Formula  Space group  Functional  E_f (RPA) [eV atom⁻¹]  Cohesive energy in the random-phase approximation [eV atom⁻¹]  observed
Si4C2ON2  Pnma, #62  the RPA on formation and cohesion (on r2SCAN's orbitals)  -1.04  5.93  -
copper(II) oxide  P4_2/mmc, #131  the RPA on formation and cohesion (on r2SCAN's orbitals)  -0.72  3.58  CuO (C2/c): formation enthalpy -156.06 kJ/mol (298 K); CuO (monoclinic, C2/c): cohesive energy 3.8272 eV per atom (0 K)
magnesia  -  the RPA on formation and cohesion (on r2SCAN's orbitals)  -3.07  4.98  formation enthalpy -601.5 kJ/mol (periclase, 298 K, assessed for consistency with phase equilibria), cohesive energy 1000 kJ/mol, or 5.182 eV per atom
B2 CuSc  Pm-3m, #221  the RPA on formation and cohesion (on r2SCAN's orbitals)  -0.27  3.87  -